{"formula": "the reaction Mo(PF3)6(g) + Si2H6(g) → MoSi2(s) + 6 PF3(g) + 3 H2(g)", "xc": "rev-vdW-DF2", "remark": "this method missed its lab check, putting depositions too far uphill", "free energy of reaction, ΔG_r, at 200 °C and a partial pressure of 1 bar for each gas [eV]": -4.27, "free energy of reaction, ΔG_r, at 300 °C and a partial pressure of 1 bar for each gas [eV]": -5.28, "free energy of reaction, ΔG_r, at 400 °C and a partial pressure of 1 bar for each gas [eV]": -6.28}
{"formula": "the reaction Ni(Me-amd)2(g) + 5 AlH3(N(CH3)3)(g) → NiAl3(s) + 2 AlH2(Me-amd)(g) + 5 N(CH3)3(g) + 11/2 H2(g)", "case": "Me-amd: N,N'-dimethylacetamidinate", "xc": "RPBE//rev-vdW-DF2", "remark": "this method missed its lab check, putting depositions too far uphill", "free energy of reaction, ΔG_r, at 200 °C and a partial pressure of 1 bar for each gas [eV]": -8.90, "free energy of reaction, ΔG_r, at 300 °C and a partial pressure of 1 bar for each gas [eV]": -9.70, "free energy of reaction, ΔG_r, at 400 °C and a partial pressure of 1 bar for each gas [eV]": -10.51}